First-principles data

Within r2SCAN, an As-on-Ru substitution (As_{Ru}) in B2 ruthenium aluminide (3.7% As) is found to have a DOS near EF (about ±0.4 eV) of 0.683 states/eV per atom.
CaScBi2 (space group R-3m) was studied in TM, where its DOS near EF (about ±0.4 eV) equals 0.591 states/eV per atom.
Within r2SCAN, IrAl2 (space group P31m) is found to have a DOS near EF (about ±0.4 eV) of 0.233 states/eV per atom.
A Ta-on-As substitution (Ta_{As}) in Ag3AsO4 (silver arsenate) (space group P-43n) (1 in 4) was studied in HISS, where its DOS near EF (about ±0.4 eV) equals 0.000 states/eV per atom.
Within r2SCAN, a neutral Al vacancy (site 2 of 3) in Sr2Pt3NiAl4 (space group P-4m2) (30-atom cell) is found to have a DOS near EF (about ±0.4 eV) of 0.475 states/eV per atom.
Within BEEF-vdW, a neutral Hf vacancy in HfAuAg (space group I4mm) (27-atom cell) is found to have a DOS near EF (about ±0.4 eV) of 0.474 states/eV per atom.
An Ag-on-vanadium substitution (Ag_{V}) in 1T-vanadium disulfide (1 in 9) was studied in LDA, where its DOS near EF (about ±0.4 eV) equals 0.744 states/eV per atom, its spin polarisation near the Fermi level equals 4.00 %, its net μ_spin per cell equals 2.334 Bohr magnetons and its largest on-site spin moment equals 0.387 Bohr magnetons.
Within PBEsol, the strontium palladium copper silicide Sr2Pd4CuSi3 (space group P-4m2) is found to have a DOS near EF (about ±0.4 eV) of 0.517 states/eV per atom.
Within HSE06, a P-on-N substitution (P_{N}) in In3NAsSb (space group Imm2) (1 in 5) is found to have a DOS near EF (about ±0.4 eV) of 0.119 states/eV per atom.
Within r²SCAN+SOC, the hafnium titanium nitride Hf6TiN7 (space group I4/mmm) is found to have a DOS near EF (about ±0.4 eV) of 0.327 states/eV per atom.
Within r2SCAN, a Si-on-C substitution (Si_{C}) (site 2 of 2) in titanium molybdenum carbide TiMoC2 (space group R3m) (12.5% Si) is found to have a DOS near EF (about ±0.4 eV) of 0.161 states/eV per atom.
Within r²SCAN+SOC, a Nb-on-Sc substitution (Nb_{Sc}) (next to 12 Al, 1 La and 3 Sc) in intermetallic LaSc3Al8 (space group P3m1) (1 in 9) is found to have a DOS near EF (about ±0.4 eV) of 0.504 states/eV per atom.
Within vdW-DF, a Pt-on-Ni substitution (Pt_{Ni}) in nickel silver copper oxide NiAg2CuO4 (space group P2/m) (1 in 4) is found to have a DOS near EF (about ±0.4 eV) of 0.549 states/eV per atom.
Within PBEsol, a neutral O interstitial in CdO (space group Fm-3m) (32-atom cell) (remark: doubtful: the average over energy may be far from the value at the Fermi level itself, and can even change the other way) is found to have a DOS near EF (about ±0.4 eV) of 0.259 states/eV per atom.
Within GAM, La2Au3CuAl4 (space group P-4m2) is found to have a DOS near EF (about ±0.4 eV) of 0.627 states/eV per atom.
Sb substituting for Te (site 1 of 4) in Pd3SeSTe4 (space group Cm) (1 in 12) was studied in PBEsol, where its DOS near EF (about ±0.4 eV) equals 0.450 states/eV per atom.
A Ru-on-vanadium substitution (Ru_{V}) in intermetallic V3Co (space group Pm-3n) (1 in 24) was studied in SG4, where its DOS near EF (about ±0.4 eV) equals 1.133 states/eV per atom.
Within LDA, a Bi-on-In substitution (Bi_{In}) in indium aluminum telluride In2AlTe4 (space group I-42m) (1 in 8) is found to have a DOS near EF (about ±0.4 eV) of 0.262 states/eV per atom.
Within HSEsol, Mg4Rh2AuCu (space group R-3m) is found to have a DOS near EF (about ±0.4 eV) of 0.315 states/eV per atom.
A Bi-on-Te substitution (Bi_{Te}) in 1T-titanium ditelluride (1 in 18) was studied in rev-vdW-DF2, where its DOS near EF (about ±0.4 eV) equals 0.553 states/eV per atom.
Within r²SCAN+rVV10, MnFeAu4Pd3 (space group Cm) is found to have a DOS near EF (about ±0.4 eV) of 0.471 states/eV per atom, a spin polarisation near the Fermi level of -39.03 %, a largest on-site spin moment of 4.288 Bohr magnetons and an E_mix (ref. Mn2Au4Pd3 and Fe2Au4Pd3, both C2/m) of -1.084 meV atom⁻¹.
A neutral Pt vacancy (4-fold site) in Ca2Pt3PdAl4 (space group P-4m2) (40-atom cell) was studied in PBEsol, where its DOS near EF (about ±0.4 eV) equals 0.474 states/eV per atom.
Neutral O in an interstitial position (O_{i}) in titanium cobalt germanide Ti4Co7Ge6 (space group Im-3m) (34-atom cell) was studied in LDA (remark: doubtful: the average over energy may be far from the value at the Fermi level itself, and can even change the other way), where its DOS near EF (about ±0.4 eV) equals 0.757 states/eV per atom.
Within PBEsol, a C-on-N substitution (C_{N}) (site 1 of 7) in tantalum niobium nitride Ta3Nb4N7 (space group Amm2) (7.14% C) is found to have a DOS near EF (about ±0.4 eV) of 0.221 states/eV per atom.
Within rSCAN, Nb6TeSe (space group Pm-3) is found to have a DOS near EF (about ±0.4 eV) of 0.528 states/eV per atom.
Within PBEsol, a Co-on-Pt substitution (Co_{Pt}) in intermetallic MgTiIrPt (space group I-4m2) (1 in 8) (remark: doubtful: the average over energy may be far from the value at the Fermi level itself, and can even change the other way) is found to have a DOS near EF (about ±0.4 eV) of 0.338 states/eV per atom.
Within rev-vdW-DF2, In substituting for Mg (13-fold site) in Mg4Pd5Bi4 (space group R3m) (25% In) is found to have a DOS near EF (about ±0.4 eV) of 0.338 states/eV per atom.
Within r²SCAN+D3(BJ), intermetallic Pt6AlIn (space group Fm-3m) is found to have a DOS near EF (about ±0.4 eV) of 0.602 states/eV per atom.
An Au-on-Rh substitution (Au_{Rh}) (14-fold site) in intermetallic Rh3Ga4 (space group R-3m) (1 in 12) was studied in OFR2, where its DOS near EF (about ±0.4 eV) equals 0.396 states/eV per atom.
AuInSTe (space group Cm) was studied in GAM (remark: doubtful: this method may have relaxed the cell to another structure than the given one), where its DOS near EF (about ±0.4 eV) equals 0.304 states/eV per atom.
Within SOGGA, a neutral Ag vacancy (V_{Ag}) (site 1 of 3) in silver fluoride Ag5F6 (space group C2/m) (33-atom cell) is found to have a DOS near EF (about ±0.4 eV) of 0.536 states/eV per atom.
Within HSE06, neutral O in an interstitial position (O_{i}) in WV3SeTe7 (space group Cm) (36-atom cell) is found to have a DOS near EF (about ±0.4 eV) of 0.267 states/eV per atom, a spin polarisation near the Fermi level of 0.79 %, a net μ_spin per cell of 12.82 Bohr magnetons and a largest on-site spin moment of 1.673 Bohr magnetons.